Computed values

* Zn2SnO4 (P4122) doped with Ga on 3.12% of the Zn sites (7.7×10²⁰ cm⁻³), dopants neutral and periodically repeated, 6-fold coordinated by O, cell held at the undoped r2SCAN lattice, Wyckoff site symmetry 2: r2SCAN meta-GGA (remark: not checked against measurements; another form is close in energy, and other methods may prefer it) mean nearest-neighbor distance of Ga 2.020 Å, shortest nearest-neighbor distance of Ga 1.967 Å, longest nearest-neighbor distance of Ga 2.087 Å, displacement of Ga from the lattice site 0.04 Å, mean nearest-neighbor distance of the replaced atom in the undoped host 2.123 Å, mean linear lattice strain if the cell were freed 0.090 %